Within r2SCAN ΔSCF on r2SCAN+rVV10 geometries, a surface N atom (bonded to 2 H and 2 Si; donating 2 H bonds to N; 1.4 Å below the adsorbate-free surface's top heavy atom) beside the adsorbed product of the step N-H* + WCl5 → N-WCl4* + HCl on Si₃N₄(0001) (β phase, NH₂: 6.0 nm⁻², NH: 6.0 nm⁻²) (coverage 0.67 per nm²) (remark: its lab check passed, but had no case like this; the product may have lower forms) is found to have a BE(N 1s) relative to E_vac of the surface prior to adsorption (single-line experimental calibration) of 403.07 eV, a nitrogen 1s core-electron binding energy shift (ΔCEBE) from the same level in the substrate of 2.65 eV, a ΔBE_initial(N 1s) vs. substrate peak of 2.15 eV and a final-state component of the N 1s CLS (referenced to the substrate line) of 0.50 eV.